Simulation summary

MACE-MPA-0 (machine-learned potential) predicts that Ti4Ni3Pt3 (C2/m) (2 + 2 superlattice) has a formation energy per atom of -0.65 eV/atom.

PBEsol gives U2CuNiP4 (P-4m2) (1 + 1 superlattice) a net magnetization of 0.39 μ_B/atom.

HISS+SOC gives Hf₂Cu₂SnSiP₂ (P-4m2, #115) a calculated band gap E_g of 0.00 eV.

vdW-DF predicts that NbSeS (P-3m1, #164) (2/2 SL) has a density of states within about 0.4 eV of the Fermi energy of 0.567 states/eV per atom.

HSE06 gives LaYZn₂As₂O₂ (P2₁/m, #11) (2/2 SL) a median photon energy of the optical transitions of 4.896 eV.

mBEEF gives TiPt₄ (R-3m, #166) (remark: doubtful: it includes the strain energy of another functional's geometry) a formation energy per atom of -0.36 eV/atom.

r2SCAN gives KAlSb (C2/m, #12) a volume per atom of 33.0 A^3/atom.

r2SCAN gives Ba4PbP (P4/mmm) a density of states within about 0.4 eV of the Fermi energy of 0.495 states/eV per atom.